- tetragonal ZrPtNiSi2 (I-4m2): DFT (PBE) electronic density of states near the Fermi level (within about 0.2 eV) 0.686 states/eV per atom, shear modulus (VRH average) 63.49 GPa, VRH Young's modulus 169.8 GPa, elastic constant C11 230.7 GPa, elastic constant C12 117.9 GPa, elastic constant C13 151.4 GPa
- orthorhombic Ta2IrCo5 (Amm2), -3.6% (010) biaxial strain: DFT (PBE) electronic density of states near the Fermi level (within about 0.2 eV) 0.921 states/eV per atom
- rhombohedral TaNbB2 (R-3m): DFT (PBEsol) electronic density of states near the Fermi level (within about 0.2 eV) 0.197 states/eV per atom, mean magnitude of the group velocity on the Fermi surface 6.159 10⁵ m/s
- CoPtFe (I4mm): DFT (PBEsol) electronic density of states near the Fermi level (within about 0.2 eV) 0.957 states/eV per atom, mean magnitude of the group velocity on the Fermi surface 3.162 10⁵ m/s, spin polarization near the Fermi level -63.64 %, highest spin moment of any atom 2.856 μ_B
- MnCoS2 (R-3m), +1% uniaxial strain along [0001]: DFT (PBEsol) electronic density of states near the Fermi level (within about 0.2 eV) 0.722 states/eV per atom, mean magnitude of the group velocity on the Fermi surface 3.111 10⁵ m/s, spin polarization near the Fermi level -47.46 %, highest spin moment of any atom 3.772 μ_B, strain energy per atom 0.399 meV/atom, applied uniaxial stress (σ > 0 for tension) 1.050 GPa
- cubic SrCaHfAlO6 (F-43m), -1.5% (001) biaxial strain: optB88-vdW electronic density of states near the Fermi level (within about 0.2 eV) 0.436 states/eV per atom
- rhombohedral SbGa3AlP5 (R3m): LAK electronic density of states near the Fermi level (within about 0.2 eV) 0.321 states/eV per atom
- ZrCoGe2Si2 (R3m): PW91 electronic density of states near the Fermi level (within about 0.2 eV) 0.313 states/eV per atom
- Sr2BiVO6 (P4/mmm): r2SCAN+rVV10 (remark: not the ground state) electronic density of states near the Fermi level (within about 0.2 eV) 0.077 states/eV per atom, spin polarization near the Fermi level 39.20 %, highest spin moment of any atom 0.943 μ_B
- monoclinic InGa3N2As2 (Pm), +1.5% (001) biaxial strain: DFT (PBEsol) electronic density of states near the Fermi level (within about 0.2 eV) 0.110 states/eV per atom, strain energy per atom 4.277 meV/atom, average in-plane normal stress (+ tensile, − compressive) 2.624 GPa
- orthorhombic NbW (Cmmm), 3 GPa: revPBE electronic density of states near the Fermi level (within about 0.2 eV) 0.655 states/eV per atom
- B2 WMo (Pm-3m), -3% uniaxial strain along [111]: DFT (PBEsol) electronic density of states near the Fermi level (within about 0.2 eV) 0.530 states/eV per atom, strain energy per atom 16.69 meV/atom, applied uniaxial stress (σ > 0 for tension) -11.90 GPa